Simulation summary

- CsBi₂ClF₆ (space group Cmcm, No. 63): r2SCAN ε∞ 3.13
- ThBe2C2 (space group P-3m1): HSE06+D3 ε∞ 13.96, frequency of the lowest Γ-point optical mode 194 cm-1, maximum phonon frequency ω_max at Γ (with NAC) 854 cm-1
- KBeBO3 (space group Cc): r2SCAN ε∞ 2.30
- antiperovskite Mg₃BiN: r2SCAN ε∞ 11.84
- alpha-CaAlF₅ (space group C2/c, No. 15): r2SCAN ε∞ 1.96
- Cs₂BiReO₆ (space group P-1, No. 2): r2SCAN ε∞ 3.00, frequency of the lowest Γ-point optical mode 12 cm-1, maximum phonon frequency ω_max at Γ (with NAC) 996 cm-1
- NaGaI₂ (space group Cmcm, No. 63): r2SCAN ε∞ 5.87
- RbAuP (space group Cmce, No. 64): r2SCAN ε∞ 6.60, frequency of the lowest Γ-point optical mode 38 cm-1, maximum phonon frequency ω_max at Γ (with NAC) 415 cm-1
- La₃GaO₆ (space group Cmc2₁, No. 36): HSE06 ε∞ 3.78, frequency of the lowest Γ-point optical mode 66 cm-1, maximum phonon frequency ω_max at Γ (with NAC) 651 cm-1
- LuOI (space group P4/nmm): r2SCAN ε∞ 4.52
- CuPaCl6 (space group R3): r2SCAN ε∞ 4.21, wavenumber of the softest optical phonon -22 cm-1, maximum phonon frequency ω_max at Γ (with NAC) 326 cm-1
- Li₂ScZrN₃ (space group R3m, No. 160): r2SCAN ε∞ 7.41, frequency of the lowest Γ-point optical mode 127 cm-1, maximum phonon frequency ω_max at Γ (with NAC) 693 cm-1, lowest IR-active phonon frequency 127 cm-1, zero-frequency birefringence 2.73